{"formula": "BaFe2P4O14", "sg": "C2/c", "xc": "HSE06", "remark": "not the ground state", "largest atomic spin magnetic moment [μ_B]": 4.261}
{"formula": "BaVI4", "sg": "P2/m", "case": "spins up-up-down", "xc": "LDA+U", "largest atomic spin magnetic moment [μ_B]": 2.780, "relative energy (FM start = 0) [meV per V atom]": -0.574}
{"formula": "CrNiF6", "sg": "#148", "case": "-3% isotropic strain within the (0001) plane", "xc": "r²SCAN", "largest atomic spin magnetic moment [μ_B]": 1.823, "E_strained − E_unstrained [meV atom⁻¹]": 3.957, "average in-plane stress (σ_xx + σ_yy)/2 (tensile > 0) [GPa]": -2.036}
{"formula": "Fe2Mg2OTe3", "sg": "#115", "case": "spiral order, spins rotating in 90° steps", "xc": "PBEsol", "largest atomic spin magnetic moment [μ_B]": 2.768, "ΔE vs. the FM-start solution [meV per Fe atom]": -94.18}
{"formula": "C4H8CuN2O4", "sg": "P21/c", "case": "at 6 GPa", "xc": "rVV10", "largest atomic spin magnetic moment [μ_B]": 0.607}
{"formula": "K2Fe2Si2O7", "sg": "#162", "xc": "PBE+U", "largest atomic spin magnetic moment [μ_B]": 3.780}
{"formula": "HgMn6S7", "sg": "I-4m2", "xc": "r²SCAN", "largest atomic spin magnetic moment [μ_B]": 4.477}
{"formula": "cubic lead cobalt tungstate", "xc": "HSE06", "largest atomic spin magnetic moment [μ_B]": 2.737}
{"formula": "Cu2CoCrO4", "sg": "#164", "case": "parallel (FM) spin order", "xc": "HSE06", "largest atomic spin magnetic moment [μ_B]": 2.871}
{"formula": "SrVF6", "sg": "#166", "case": "AFM stacking of FM (0001) layers", "xc": "r²SCAN", "largest atomic spin magnetic moment [μ_B]": 0.962}
{"formula": "NaCrSe2", "sg": "#164", "case": "pressurized to 4.5 GPa", "xc": "r²SCAN+SOC", "largest atomic spin magnetic moment [μ_B]": 3.084, "max. abs. orbital moment on a single atom [μ_B]": 0.005, "measured": "NaCrSe2 (R-3m) at ambient pressure: ordered moment = 2.36 μB (for Cr, powder neutron diffraction)"}
{"formula": "Mn2CrSnS6", "sg": "#146", "xc": "HISS", "largest atomic spin magnetic moment [μ_B]": 4.408}
{"formula": "Cu4Ni2SiGeO10", "sg": "Cm", "case": "+2.25% uniaxial strain along [001], other dimensions held", "xc": "r²SCAN", "largest atomic spin magnetic moment [μ_B]": 1.699, "E_strained − E_unstrained [meV atom⁻¹]": 4.836, "applied uniaxial stress (σ > 0 for tension) [GPa]": 5.897}
{"formula": "VInSbF6", "sg": "#143", "case": "magnetic ordering: UUD", "xc": "HSE06", "largest atomic spin magnetic moment [μ_B]": 2.692, "relative energy (FM start = 0) [meV per V atom]": -0.220}
{"formula": "Mn2CoPb", "sg": "#216", "case": "at the lattice parameters of Mn2CoGe", "xc": "r²SCAN", "largest atomic spin magnetic moment [μ_B]": 3.506}
{"formula": "CsRb2MnO4", "sg": "#121", "xc": "SCAN0", "largest atomic spin magnetic moment [μ_B]": 1.818}